Computed values

## a-Ta2O5 slab with 4.7 surface OH per nm², reaction O-H* + Ru(EtCp)(dmpd) → O-Ru(EtCp)* + Hdmpd (Ru(EtCp)(dmpd) = (2,4-dimethylpentadienyl)(ethylcyclopentadienyl)ruthenium), 1.27 nm² cell, gas at 10 Pa
transition-state theory on optB88-vdW//r2SCAN+rVV10 results
remark: r2SCAN+rVV10 missed its lab check on sticking probabilities; a lower path may exist; one patch of a glass that a learned potential made; the product can fall back, so it assumes a further step that takes 1 s; the saddle may be that of another motion; the slab has a lower form
log10(r_net / s⁻¹) per site at 250 °C, competing reactions neglected: -1.9
log10(r_net / s⁻¹) per site at 350 °C, competing reactions neglected: -0.6
log10(r_net / s⁻¹) per site at 450 °C, competing reactions neglected: 0.2

## Ru (0001), bare, bis(diethylamino)silane adsorbed on a full inhibitor layer of butanethiol (bound by BuSH → C4H9S* + ½ H2; 5.7 per nm²), less one molecule per cell,, 1.57 nm² cell
r2SCAN+rVV10 results
shortest Si–H distance between the molecule and an inhibitor (Si in the molecule, H in the inhibitor): 3.05 angstrom
height of the precursor Si atom above the topmost heavy atom of the undisturbed layer: 1.3 angstrom
net Bader charge of the adsorbed molecule: 0.01 e

## amorphous HfO2 with 6.7 OH per nm², reaction Hf(NMe2)4 → HfC8H24N4(H)* (in which the surface's O-H bond parts, with what it took from the surface in brackets; Hf(NMe2)4 = tetrakis(dimethylamido)hafnium) at a full inhibitor layer of benzoic acid (bound by PhCOOH + OH* → C7H5O2* + H2O; 5.0 per nm²), less one molecule per cell,, 1.19 nm² cell, gas at 10 Pa
transition-state theory on rev-vdW-DF2//r2SCAN+rVV10 results
remark: not checked against measurements; from a constrained structure, not a true saddle; one patch of a glass that a learned potential made; the product can fall back, so it assumes a further step that takes 1 s; with estimated vibrations
log10(r_net / s⁻¹) per site at 150 °C, competing reactions neglected: -22.8
log10(r_net / s⁻¹) per site at 250 °C, competing reactions neglected: -22.4
log10(r_net / s⁻¹) per site at 350 °C, competing reactions neglected: -22.2

## a-SiO2 slab with 4.1 surface OH per nm², reaction Mo(MeCp)(CO)2(NO) → Mo(MeCp)(CO)(NO)* + CO (Mo(MeCp)(CO)2(NO) = dicarbonyl(methylcyclopentadienyl)(nitrosyl)molybdenum) at a full inhibitor layer of acetic acid (bound by AcOH + OH* → C2H3O2* + H2O; 3.4 per nm²), 1.45 nm² cell
r2SCAN+rVV10 results
remark: not checked against measurements; one patch of a glass that a learned potential made; the slab has a lower form
ΔE, separated reactants → adsorbed products: 1.00 eV

## a-Si3N4 with 4.3 NH2/nm² and 4.3 NH/nm², reaction [C8H17O3P]H* + Hf(NMe2)4 → [C8H17O3P]Hf(NMe2)3* + HNMe2 (Hf(NMe2)4 = tetrakis(dimethylamido)hafnium) at a full inhibitor layer of octylphosphonic acid (bound by OctPO3H2 + NH2* → PC8H18O3* + NH3; 4.3 per nm²), 1.16 nm² cell, gas at 10 Pa
transition-state theory on HSE06-D3(BJ)//r2SCAN+rVV10 results
remark: not checked against measurements; from a constrained structure, not a true saddle; its edge-sharing tetrahedra may be unusually reactive; one patch of a glass that a learned potential made; the final products' energy is unknown; the slab has a lower form; with estimated vibrations
log10(r_net / s⁻¹) per site at 150 °C, competing reactions neglected: -52.1
log10(r_net / s⁻¹) per site at 250 °C, competing reactions neglected: -43.4
log10(r_net / s⁻¹) per site at 350 °C, competing reactions neglected: -37.5

## bare TiN(100) slab, MoCl5 adsorbed on a full inhibitor layer of CF3C2H4SH (bound by CF3C2H4SH → C3H4SF3* + ½ H2; 5.6 per nm²), 1.78 nm² cell
r2SCAN+rVV10 results
shortest Cl–F distance between the molecule and an inhibitor (Cl in the molecule, F in the inhibitor): 3.16 angstrom
height of the precursor Mo atom above the topmost heavy atom of the undisturbed layer: 3.4 angstrom
net Bader charge of the adsorbed molecule: -0.05 e

## bare W(110), reaction Hf(NMe2)4 → C8H23HfN4* + H* (by C-H scission; Hf(NMe2)4 = tetrakis(dimethylamido)hafnium) at a full inhibitor layer of aniline (bound by aniline → C6H6N* + ½ H2; 2.7 per nm²), 1.48 nm² cell
rev-vdW-DF2//r2SCAN+rVV10 results
remark: not checked against measurements; an unconfirmed saddle; the inhibitors move aside, over an unknown barrier
ΔETS (vs. separated reactants): 0.33 eV
Ea from the adsorbed state: 1.15 eV
transition-state energy difference between the inhibited and uninhibited surfaces (inhibited − uninhibited, each at its best site): 3.37 eV

## Cu (111), bare, bis(ethylcyclopentadienyl)ruthenium adsorbed on a full inhibitor layer of 1,2,4-triazole (bound by triazole → C2H2N3* + ½ H2; 5.4 per nm²), less one molecule per cell,, 1.48 nm² cell, gas at 10 Pa
transition-state theory on optB88-vdW//r2SCAN+rVV10 results
remark: not checked against measurements; with estimated vibrations
base-10 logarithm of the equilibrium fractional coverage of the intact adsorbate at 250 °C, without reactions: -6.1

## amorphous Al2O3 with 7.2 OH per nm², reaction O-[C4H11Si]* + MoO2Cl2 → O-MoOCl2(O[C4H11Si])* at a full inhibitor layer of butylsilane (bound by SiH3(nBu) + H* → SiC4H11* + H2; 2.7 per nm²), 1.11 nm² cell
optB88-vdW//r2SCAN+rVV10 results
remark: not checked against measurements; one patch of a glass that a learned potential made; the slab has a lower form
ΔE, separated reactants → adsorbed products: -1.14 eV

## bare NiSi(010), in the setting Pnma, whose b is the shortest axis versus methylated amorphous SiO2 (a model of SiOCH), with 2.8 Si-CH3 and 1.4 OH per nm², initial uptake of bis(ethylcyclopentadienyl)ruthenium with no inhibitor, precursor at 10 Pa
transition-state theory on rev-vdW-DF2//r2SCAN+rVV10 (no better than guessing on published processes) results
remark: this method missed its lab check on sticking probabilities; first steps on ideal surfaces, not a film's selectivity; one patch of a glass that a learned potential made; the slab has a lower form; the slab may have a lower form; this approach missed its lab check on selectivity; uptake on NiSi(010) may be too high; uptake on SiOCH may be too high
log₁₀ of the uptake selectivity ratio, NiSi(010) over SiOCH, at 250 °C: 17.8
log₁₀ of the uptake selectivity ratio, NiSi(010) over SiOCH, at 350 °C: 15.0

## hydroxylated rutile SnO2 (110) slab with 4.7 terminal OH/nm² and 4.7 bridging OH/nm², tricarbonyl(2,3-dimethylbutadiene)ruthenium adsorbed, 1.29 nm² cell
optB88-vdW//r2SCAN+rVV10 results
remark: not checked against measurements; sensitive to the slab's thickness
non-dissociative adsorption energy (negative if bound): -0.78 eV

## amorphous TiO2 surface model with OH at 4.1 nm⁻² and a bound Mo(C6H6) species produced from Mo(C6H6)2 with loss of C6H6, reaction Mo(C6H6)* + H2 → MoH(C6H6)* + H* (with that H on an atom that held the fragment), 1.46 nm² cell
rev-vdW-DF2//r2SCAN+rVV10 results
remark: not checked against measurements; a lower path may exist; one patch of a glass that a learned potential made; the precursor's own reaction is doubtful; the reference surface relaxed to a lower form
ΔETS (vs. separated reactants): 1.19 eV

## amorphous RuO2 film on Ru(0001) bearing 3.8 OH/nm² (model of the native oxide on Ru), reaction Ta(NMe2)5 → C10H29N5Ta* + H* (by C-H scission; Ta(NMe2)5 = pentakis(dimethylamido)tantalum), 1.57 nm² cell, gas at 10 Pa
transition-state theory on r2SCAN+rVV10 results
remark: this method missed its lab check on sticking probabilities; one patch of a glass that a learned potential made; other bonds change too; the product can fall back, so it assumes a further step that takes 1 s; with estimated vibrations
log10(r_net / s⁻¹) per site at 150 °C, competing reactions neglected: -6.4
log10(r_net / s⁻¹) per site at 250 °C, competing reactions neglected: -5.2
log10(r_net / s⁻¹) per site at 350 °C, competing reactions neglected: -4.4
log10(r_net / s⁻¹) per site at 450 °C, competing reactions neglected: -4.6

## amorphous MoO3 slab with a surface OH density of 4.1 per nm², modeling the native oxide on molybdenum, reaction O-H* + Hf(NMe2)4 → O-Hf(NMe2)3* + HNMe2 (Hf(NMe2)4 = tetrakis(dimethylamido)hafnium) at a full inhibitor layer of bis(dimethylamino)dimethylsilane (bound by SiMe2(NMe2)2 + H* → SiC4H12N* + C2H7N; 2.0 per nm²), less one molecule per cell,, 1.46 nm² cell, gas at 10 Pa
transition-state theory on rev-vdW-DF2//r2SCAN+rVV10 results
remark: not checked against measurements; from a constrained structure, not a true saddle; its electronic state is in doubt; one patch of a glass that a learned potential made; with estimated vibrations
log10(r_net / s⁻¹) per site at 150 °C, competing reactions neglected: 4.1
log10(r_net / s⁻¹) per site at 250 °C, competing reactions neglected: 4.1
log10(r_net / s⁻¹) per site at 350 °C, competing reactions neglected: 4.0

## hydroxylated wurtzite ZnO(0001), with 5.6 bridging OH per nm², reaction O-H* + Ru(EtCp)2 → O-Ru(EtCp)* + EtCpH (Ru(EtCp)2 = bis(ethylcyclopentadienyl)ruthenium) at a full inhibitor layer of aniline (bound by aniline + OH* → C6H6N* + H2O; 4.9 per nm²), 1.44 nm² cell
HSE06-D3(BJ)//r2SCAN+rVV10 results
remark: not checked against measurements; from a constrained structure, not a true saddle; its electronic state is in doubt; the polar slab has an unscreened field
ΔETS (vs. separated reactants): 10.09 eV
Ea from the adsorbed state: 10.90 eV
transition-state energy difference between the inhibited and uninhibited surfaces (inhibited − uninhibited, each at its best site): 9.12 eV

## Mo (110), bare, reaction Mo(CO)6 → Mo(CO)5* + CO* at a full inhibitor layer of diethyl sulfide (bound by Et2S → C2H5S* + C2H5*; 2.6 per nm²), 1.54 nm² cell, gas at 10 Pa
transition-state theory on optB88-vdW//r2SCAN+rVV10 results
remark: not checked against measurements; from a constrained structure, not a true saddle; other bonds change too; the inhibitors move aside, over an unknown barrier; the top may be a constrained point on the way into the layer; with estimated vibrations
log10 of the surface reaction rate constant relative to the adsorbed state, k in s⁻¹, T = 250 °C: -3.6